Compound	System	Method	Remark	Bond length C-H [Å]	Bond length C-C [Å]	Height above the adsorbate-free surface's top heavy atom [Å]
dried amorphous SiO2 surface with strained, exposed Si and a free OH density of 1.4 nm⁻²	C atom (bonded to H and 2 C; one of 5 alike) of intact adsorbed aniline, adsorption density 0.69 nm⁻²	r²SCAN+rVV10	one small patch, and a learned potential made the glass; the surface is metastable, as it has a lower form	1.08	1.39	0.0